When Ca2Co2SiN [Immm] is calculated with MS1 (remark: doubtful: it includes the strain energy of another functional's geometry), the formation energy from the elements is -0.5 eV atom⁻¹. We ran HSE on the Y-Co-Rh-Pd compound Y4CoRhPd [P2/m] and found that its formation energy from the elements is -0.6 eV atom⁻¹. When Sc2AlBN4 [P-6m2] is calculated with RPA@r2SCAN, the formation energy from the elements is -0.8 eV atom⁻¹. We ran r²SCAN on the Mn-Ni-Al compound MnNi2Al3 [P4/mmm] (remark: not the ground state; doubtful) and found that its formation energy from the elements is -0.6 eV atom⁻¹. We ran PET-OMat-S (machine-learned potential) on the Mn-Fe-Co-Pt compound MnFe8Co3Pt4 [P4mm] and found that its formation energy from the elements is -0.1 eV atom⁻¹. When Pd2PtC2 (palladium platinum carbide) [C2] is calculated with GGA-PBEsol, the formation energy from the elements is 0.8 eV atom⁻¹. When HfCr2N (hafnium chromium nitride) [Cmmm] is calculated with RPA@r2SCAN, the formation energy from the elements is -0.5 eV atom⁻¹. We ran GGA-PBEsol on CdPb3Se4 [I-42m] and found that its formation energy from the elements is -0.3 eV atom⁻¹. We ran LDA on Mo2CoGe (molybdenum cobalt germanide) [F-43m] and found that its formation energy from the elements is 0.1 eV atom⁻¹. When KAuCdTe2 (potassium gold cadmium telluride) [P2/c] is calculated with AM05 (remark: doubtful: it includes the strain energy of another functional's geometry), the formation energy from the elements is -0.5 eV atom⁻¹. When the Co-Cu-Rh-Al compound Co4CuRhAl2 [Cmmm] is calculated with PET-OMat-S (machine-learned potential), the formation energy from the elements is -0.2 eV atom⁻¹. We ran SevenNet-l3i5 (machine-learned potential) on Al9Ga3N2 (aluminum gallium nitride) [P-3m1] and found that its formation energy from the elements is -0.1 eV atom⁻¹.